Calculated properties

crystal & system & theory & remark & intrinsic coercive field from the path's steepest slope (forward) [MV/cm] & intrinsic coercive field from the path's steepest slope (backward) [MV/cm] \\
\hline
Ta-doped polar orthorhombic (Pca2_1) HfO₂ with Ta on 12.5% of the cation sites and compensating vacancies on 3.12% of the cation sites & stress-free, one quasi-random Hf27Ta4O64 cell, uniform polarization reversal through the tetragonal structure & DFT-PBEsol & the same calculation in r2SCAN+rVV10 missed its lab check; the tetragonal structure is distorted; real films switch at far lower fields & 14.8 & 11.8 \\
wurtzite AlN with Gd on 8.33% of the cation sites & (0001) film at +3% biaxial strain, one quasi-random Al44Gd4N48 cell, uniform polarization reversal through the layered hexagonal structure & DFT (LDA) & the same calculation in r2SCAN+rVV10 missed its lab check; real films switch at far lower fields & 20.8 & 20.6 \\